Calculated properties

With RPBE, we obtain for cubic hafnium mononitride [Fm-3m, cubic] (in tension along [100], other stresses relaxed) (remark: not checked against measurements; in r2SCAN an instability sets in before the peak) an engineering strain corresponding to the ideal tensile strength of 10 %. Calculations on rhombohedral LN [R3c, rhombohedral] (LiNbO3-type structure, in tension along [0001], other stresses relaxed) with RPBE (remark: not checked against measurements; in r2SCAN an instability sets in before the peak) yield an engineering strain corresponding to the ideal tensile strength of 17.5 %.